First-principles data

Ta(NH3)Br5_ads → Ta(HBr)(NH2)Br4_ads on TaN(10-11) (ε phase, N surface termination)
functional: optB88-vdW//rev-vdW-DF2
remark: the same calculation in rev-vdW-DF2 missed its lab check; the path may rise further; only an estimate, as no saddle converged; the top lies below the separated reactants or products
barrier height from the adsorbed reactant to the transition state: 0.21 eV

amorphous In-Ga-Zn oxide (In:Ga:Zn = 1:3:2), O atom (bonded to 2 Ga and 1 Zn; 3.54 Å from the defect) at an O vacancy holding one H (charge +1; as H on metal; the missing O was bonded to 1 In and 2 Ga; nearest metals Ga at 1.8 Å, In at 2.1 Å, Ga at 2.8 Å, Ga at 3.2 Å and Ga at 3.2 Å)
functional: LAK on r2SCAN geometries
remark: such values missed their lab check; a learned potential made the glass
¹⁷O quadrupole coupling C_Q (eQV_zz/h): 4.00 MHz

bare amorphous Al2O3, HfCl4 adsorbed, 1.11 nm² cell, gas at 10 Pa
functional: transition-state theory on rev-vdW-DF2//r2SCAN+rVV10
remark: this method missed its lab check on desorption; one patch of a glass that a learned potential made
log10 of the equilibrium fractional coverage by the intact molecule at 250 °C, ignoring reactions: 0.0

[SnCl(OH)5]²⁻(aq), octahedral, S = 0
functional: B3LYP-D4/C-PCM with no outer waters
O–H distance for the bond involving the most positive hydrogen atom: 0.970 angstrom
ZPE correction: 167.7 kJ/mol
tin coordination number (CN): 6

the reaction Ru(C6H6)(chd)* → Ru(cyclo[CCHCHCHCHCH])(chd)* + H* on Ru(0001) precovered with 2.5 CN per nm², 1.59 nm² cell, chd: 1,3-cyclohexadiene
functional: RPBE//rev-vdW-DF2
remark: any barrier to entering the layer is left out
apparent activation barrier, referenced to the gas-phase reactant: 0.72 eV

a vacancy of Pd in free-standing monolayer PdSe2 (pentagonal)
functional: rev-vdW-DF2
remark: such values missed their lab check
(−/2−) level relative to the valence band maximum: 2.05 eV
(−/2−) level's depth below the conduction band minimum: -0.65 eV
position of the -1/-2 defect transition level relative to E_vac: -3.55 eV

low-density a-InGaZnO4 (ρ = 5.24 g/cm³), In atom (neighbours O at 2.05, 2.05, 2.06, 2.21 and 2.30 Å; nearest metal Zn at 3.12 Å; 2.61 Å from the defect) at interstitial H (charge +1; as a hydroxyl; nearest metals In at 2.6 Å, In at 2.7 Å, In at 2.7 Å, Zn at 2.7 Å and Zn at 3.6 Å)
functional: HSE06 ΔSCF on r2SCAN geometries
remark: not checked against measurements; a learned potential made the glass; without the cell's charged background, about 0.2 eV higher per unit of positive charge
In 3d core-level shift (CLS) from the mean In binding energy in the pristine film: 0.12 eV

clean copper (111) surface, reaction Ta(NMe2)5 → Ta(NMe2)4* + NMe2* (Ta(NMe2)5 = pentakis(dimethylamido)tantalum) at a full inhibitor layer of acetylacetone (enol) (bound by Hacac → C5H7O2* + ½ H2; 2.7 per nm²), less one molecule per cell,, 1.48 nm² supercell
functional: rev-vdW-DF2//r2SCAN+rVV10
remark: not checked against measurements; an unconfirmed saddle; the inhibitors move aside, over an unknown barrier
ETS relative to the separated reactants: 1.02 eV
ΔE‡ (from the adsorbed state): 1.83 eV
ETS(inhibited) − ETS(uninhibited), each at its best site: 0.66 eV

adsorbate-free W(110) against non-crystalline Si3N4 with 4.3 NH2 and 4.3 NH per square nanometre, initial uptake of tetrakis(ethylmethylamido)hafnium after the inhibitor bis(dimethylamino)dimethylsilane (100 Pa; a layer with a one-molecule gap in each cell wherever it stays), precursor supplied at 10 Pa
functional: transition-state theory on optB88-vdW//r2SCAN+rVV10 (no better than guessing on published processes)
remark: r2SCAN+rVV10 missed its lab check on sticking probabilities; first steps on ideal surfaces, not a film's selectivity; one patch of a glass that a learned potential made; the slab has a lower form; this approach missed its lab check on selectivity
base-10 logarithm of the uptake rate on W(110) relative to Si3N4 at 150 °C: 0.0
base-10 logarithm of the uptake rate on W(110) relative to Si3N4 at 250 °C: 0.3
base-10 logarithm of the uptake rate on W(110) relative to Si3N4 at 350 °C: 1.3

atomic Cl adsorbed on Mo/N-terminated β-Mo2N(001)
functional: detailed balance with unit sticking on RPBE//rev-vdW-DF2
remark: the same calculation in rev-vdW-DF2 missed its lab check on binding energies
log10(kd/s⁻¹) for desorption at 200 °C: -24.4
log10(kd/s⁻¹) for desorption at 300 °C: -17.7
log10(kd/s⁻¹) for desorption at 400 °C: -12.9

dissociation of adsorbed CHCCHCHCHO into adsorbed CHCCHCHCO and H on Mo(110)
functional: harmonic transition-state theory on optB88-vdW//rev-vdW-DF2
remark: the same calculation in rev-vdW-DF2 missed its lab check on barriers
log10(kf/s⁻¹) at 200 °C: 11.1
log10(kf/s⁻¹) at 300 °C: 11.5
log10(kf/s⁻¹) at 400 °C: 11.8
log10 kb (s⁻¹ per site, unit coverages) at 300 °C: 5.1
log10 of the reaction probability per incident gas molecule at 300 °C: 0.0

clean Si0.5Ge0.5(001)-2×1, strained to the lattice of Si (−2.0%), reaction BH3(g) → BH2* + H* (dissociative adsorption; BH2 goes to the Si atom and H to the Ge atom) at the two atoms of one dimer (bare Si and bare Ge), 2.36 nm² cell
functional: r2SCAN+rVV10
remark: one random arrangement of the alloy
ΔE_ZPE of the intrinsic activation barrier (adsorbed state → TS): -0.04 eV
zero-point energy correction to the transition-state energy relative to the separated reactants: 0.04 eV
change in zero-point energy on adsorption, before reaction: 0.08 eV
ZPE(product) − ZPE(separated reactants): 0.06 eV

amorphous HfO2 surface with an OH density of 6.7 nm⁻², reaction OH* + MeSH → SMe* + H2O (MeSH = methanethiol), 1.19 nm² supercell
functional: ωB97M-V//r2SCAN+rVV10
remark: not checked against measurements; one patch of a glass that a learned potential made; the product isn't quite the equation's
energy of the adsorbed products relative to the separated reactants: -0.37 eV
reaction energy from the separated reactants to the separated products: 0.12 eV

Ru_Hf defect in a free-standing 1T-HfS2 monolayer
functional: rev-vdW-DF2
remark: such values missed their lab check
(+/0) level relative to the valence band maximum: -0.13 eV
(+/0) level's depth below the conduction band minimum: 1.35 eV
position of the +1/0 defect transition level relative to E_vac: -6.64 eV
(0/−) level relative to the valence band maximum: 0.46 eV
(0/−) level's depth below the conduction band minimum: 0.76 eV
position of the 0/-1 defect transition level relative to E_vac: -6.06 eV

monoclinic P21/c ZrO2 doped with 12.5% Ce on the cation sites, lattice-matched to the polar phase's (001) plane under 0% biaxial strain, own minimum-energy orientation, cation disorder from a single Zr28Ce4O64 SQS
functional: PBEsol
remark: not checked against measurements
pseudocubic short-axis length: 5.102 angstrom
length of the middle pseudocubic axis: 5.290 angstrom
pseudocubic long-axis length: 5.335 angstrom

dissociative electron attachment to gas-phase TeBr3 yielding Br⁻ and TeBr2
functional: B2GP-PLYP-D3(BJ)//ωB97X-D3(BJ)
remark: not checked against measurements
Eth (thermochemical, 0 K): -2.11 eV

Nb3Be2 [P4/mbm, no. 127], r2SCAN lattice parameters and atomic positions
functional: HSE06 + Boltzmann transport with a constant mean free path
remark: the same calculation in r2SCAN missed its lab check
295 K Hall concentration (unsigned, from the mean Hall coefficient): 2.94 ×10²² cm⁻³
Hall mobility at 295 K normalized to a 1 nm mean free path: 2.15 cm²/(V s)

the (201)[010] symmetric tilt grain boundary in rutile SnO2
functional: r2SCAN
remark: not checked against measurements
bulk work of separation W_sep for the same planes as the GB: 3.56 J m-2

the aqueous cleavage of the Si-O bond of Si(CH3)(OH)2-OSiH3 (a cluster model of a low-k organosilicate) by OH⁻, 3 further explicit waters, etchant at 1 mol/L, associative path
functional: ωB97M-V/C-PCM//B3LYP-D4
remark: this method missed its lab check
Gibbs free energy of association of the separated reactants into the reactant complex at 25 °C: -13.8 kJ/mol
Gibbs free energy of the first transition state (Si-O bond formation) relative to the separated reactants at 25 °C: 43.3 kJ/mol
relative Gibbs energy of the intermediate adduct (25 °C, separated reactants taken as zero): 23.4 kJ/mol
ΔG_TS2 relative to the free reactants (Si-O breaking, T = 25 °C): 35.2 kJ/mol
free energy of the product complex with respect to the isolated reactants at 25 °C: -16.3 kJ/mol

wet-etch step in which HF and H3O⁺ in water jointly break the Si-N bond of the SiCN cluster model Si(NH2)3-NHSi(CH3)3, associative alternative to the most favorable pathway found, 1 M etchant as a preformed complex, 3 added explicit waters
functional: r2SCAN-D4/SMD//B3LYP-D4
remark: this method missed its lab check; ωB97M-V's Si-N barriers are far below those from measured etch rates
overall free-energy barrier ΔG‡ (25 °C, largest climb from the reactants or any earlier minimum): 54.4 kJ/mol

the gas-phase reaction BH2(OiPr) → BH3 + Me2CO
functional: CCSD(T)//PBE0-D3(BJ)
remark: not checked against measurements
ΔrH(298 K): 205.2 kJ/mol

amorphous SiO2 of ordinary density, built by bond switching, one He atom
functional: PBE0-D3(BJ) on r2SCAN+rVV10 geometries
remark: the same calculation in r2SCAN+rVV10 missed its lab check on average over such films; the glass is a bond-switching model
median activation energy of permeability for 5 model cells (peak of the lowest-barrier path across the glass, gas-phase reference): 0.10 eV
median of ETS − E_min for diffusion over 5 cells (TS: highest point of the easiest path through the glass, min: lowest-energy site): 0.14 eV

decomposition of adsorbed Ti(HBr)(NH2)Br2 to adsorbed Ti(NH2)Br2 and adsorbed HBr on N/Ti-terminated TiN(100)
functional: optB88-vdW//rev-vdW-DF2
remark: the same calculation in rev-vdW-DF2 missed its lab check; freeing the products takes more than this barrier; only an estimate, as no saddle converged; a reactant or product has no intact minimum
barrier height from the adsorbed reactant to the transition state: 0.18 eV

SiF3N(CH3)2(ads) → SiF2N(CH3)2(ads) + F(ads) on Si-terminated TaSi2(10-12)
functional: RPBE//rev-vdW-DF2
remark: DFT didn't follow the whole path; the reactant is unbound in this method, so this means little
barrier height from the adsorbed reactant to the transition state: 0.96 eV